Q: What does MS-PBEl give for MoNiAg2Al6 (Amm2) (-3% uniaxial strain along [100])?
A: The density of states within about 0.2 eV of the Fermi level is 0.338 states/eV per atom.

Task: estimate the MS1 result for tetragonal Ir₄MgZnHf₂ (I4/mmm).
Answer: density of states within about 0.2 eV of the Fermi level 0.173 states/eV per atom

Task: estimate the GGA-PBEsol result for orthorhombic HfTa₂C (Cmmm) (uniaxial [100] strain of +2%).
Answer: density of states within about 0.2 eV of the Fermi level 0.500 states/eV per atom, mean Fermi velocity 4.173 10⁵ m/s, energy relative to the unstrained cell 6.062 meV/atom and uniaxial stress, positive in tension 6.261 GPa

Q: What does MS-B86bl give for trigonal PdPtZnTe₆ (P312)?
A: The density of states within about 0.2 eV of the Fermi level is 0.461 states/eV per atom.

Q: What does r²SCAN give for tetragonal Pt₂NiGa (P4/mmm)?
A: The density of states within about 0.2 eV of the Fermi level is 0.467 states/eV per atom, the mean Fermi velocity is 3.671 10⁵ m/s, the spin polarisation near the Fermi level is -49.91 %, the shear modulus (Hill average) is 92.21 GPa, the Young's modulus (Hill average) is 243.3 GPa and the elastic constant C11 is 330.2 GPa.

Q: What does GGA-PBEsol give for Ti3Ru (Pm-3n)?
A: The density of states within about 0.2 eV of the Fermi level is 1.405 states/eV per atom.

Task: estimate the HSE result for orthorhombic LaSn (Cmcm) (+4.5% shear, axes [100] and [010]).
Answer: density of states within about 0.2 eV of the Fermi level 0.595 states/eV per atom and mean Fermi velocity 4.179 10⁵ m/s

Task: estimate the MS0 result for tetragonal Pt₅PdZn₄ (P4/mmm).
Answer: density of states within about 0.2 eV of the Fermi level 0.429 states/eV per atom

Task: estimate the GGA-PBEsol result for HfZr2Rh3 (Immm) (-1% biaxial strain in the (001) plane).
Answer: density of states within about 0.2 eV of the Fermi level 0.429 states/eV per atom, energy relative to the unstrained cell 3.440 meV/atom and mean in-plane stress, positive in tension -3.117 GPa

Q: What does r²SCAN give for tetragonal V₄Mo₃Ir (P4/mmm)?
A: The density of states within about 0.2 eV of the Fermi level is 0.831 states/eV per atom.

Task: estimate the r²SCAN result for trigonal WSn₂S₂Se₄ (P3m1) (external pressure of 3 GPa).
Answer: density of states within about 0.2 eV of the Fermi level 0.169 states/eV per atom

Q: What does r²SCAN give for Zr3NiGe2Si2 (Pmm2)?
A: The density of states within about 0.2 eV of the Fermi level is 0.349 states/eV per atom.

Q: What does TM give for Fe3Ag5CoNi (Pm)?
A: The density of states within about 0.2 eV of the Fermi level is 0.735 states/eV per atom, the spin polarisation near the Fermi level is -64.85 % and the largest spin moment on one atom is 2.898 μB.

Task: estimate the rMS-RPBEl result for tetragonal divanadium nitride (V₂N) (I4₁/amd).
Answer: density of states within about 0.2 eV of the Fermi level 0.867 states/eV per atom

Q: What does GGA-PBEsol give for CuZn5 (Cmmm)?
A: The density of states within about 0.2 eV of the Fermi level is 0.295 states/eV per atom.

Q: What does HSEsol give for tetragonal HfMn₂P₂ (I4/mmm)?
A: The density of states within about 0.2 eV of the Fermi level is 0.388 states/eV per atom, the shear modulus (Hill average) is 130.4 GPa, the Young's modulus (Hill average) is 332.6 GPa, the elastic constant C11 is 428.9 GPa, the elastic constant C12 is 153.3 GPa and the elastic constant C13 is 161.1 GPa.

Q: What does GGA-PBEsol give for Ti2Pt3 (Cmcm) (+2.4% uniaxial strain along [001], other dimensions held)?
A: The density of states within about 0.2 eV of the Fermi level is 0.636 states/eV per atom, the energy relative to the unstrained cell is 8.274 meV/atom and the uniaxial stress, positive in tension is 7.429 GPa.

Q: What does WC give for tetragonal V₃Ru₂ (P4/mmm) ((110) in-plane biaxial strain of +1%)?
A: The density of states within about 0.2 eV of the Fermi level is 1.189 states/eV per atom.

Q: What does HSE give for CrB-type yttrium monosilicide (+2.25% shear, axes [001] and [010])?
A: The density of states within about 0.2 eV of the Fermi level is 0.395 states/eV per atom and the mean Fermi velocity is 5.863 10⁵ m/s.

Q: What does r²SCAN give for tetragonal BaLaAl₂O₆ (P4/mmm)?
A: The density of states within about 0.2 eV of the Fermi level is 0.734 states/eV per atom.

Task: estimate the GGA-PBEsol result for tetragonal CuAuSn (I4/mmm) ((001) in-plane biaxial strain of +3%).
Answer: density of states within about 0.2 eV of the Fermi level 0.325 states/eV per atom and mean in-plane stress, positive in tension 2.764 GPa

Q: What does TM give for orthorhombic Ta₂FeIr₃ (Cmmm) (same cell size and shape as V₂FeIr₃)?
A: The density of states within about 0.2 eV of the Fermi level is 0.430 states/eV per atom.

Task: estimate the GGA-PBEsol result for CrCo₂Ge Heusler alloy ((110) in-plane biaxial strain of -3%).
Answer: density of states within about 0.2 eV of the Fermi level 0.595 states/eV per atom, mean Fermi velocity 1.905 10⁵ m/s, spin polarisation near the Fermi level 91.86 %, largest spin moment on one atom 2.059 μB, magnetocrystalline anisotropy (positive for an easy axis) 0.004 meV/atom and magnetocrystalline anisotropy per volume (positive for an easy axis) 0.053 MJ/m³

Q: What does GGA-PBEsol give for orthorhombic Zr₃CuAs (Cmcm)?
A: The density of states within about 0.2 eV of the Fermi level is 0.851 states/eV per atom, the shear modulus (Hill average) is 37.50 GPa, the Young's modulus (Hill average) is 101.5 GPa, the Poisson's ratio (Hill average) is 0.353, the longitudinal speed of sound in a polycrystal is 4.876 km/s and the transverse speed of sound in a polycrystal is 2.326 km/s.